DFT results

AMSET without the carriers' screening of phonons (r2SCAN's bands fitted to HSE06's, with spin-orbit coupling) gives Li2SnSe3 in Cc a μn from AMSET at 600 K and 10¹⁹ electrons/cm³ of 17 cm²/(V s). AMSET without the carriers' screening of phonons (r2SCAN's bands fitted to HSE06's, with spin-orbit coupling) gives AgCsTe₃ in C2/c, #15 a μn from AMSET at 600 K and 10¹⁹ electrons/cm³ of 70 cm²/(V s).